PET-OMat-S (machine-learned potential) gives GeIn₂Te₄ (R3m) (remark: doubtful: it includes the strain energy of another functional's geometry) a formation energy from the elements of -0.20 eV atom⁻¹.
LDA gives gamma′-Co₃Ta (remark: doubtful: it includes the strain energy of another functional's geometry) a formation energy from the elements of -0.33 eV atom⁻¹.
PBEsol predicts that PdTe₂ (Pa3̄) has a formation energy from the elements of -0.32 eV atom⁻¹. Experiment gives PdTe2 (P-3m1) a formation enthalpy of -75.75 kJ/mol (298.15 K, solution calorimetry).
SevenNet-l3i5 (machine-learned potential) gives a 2D form of SnVSe₄ (P2/m) (1 layer) (remark: doubtful: it includes the strain energy of another functional's geometry) a formation energy from the elements of -0.45 eV atom⁻¹.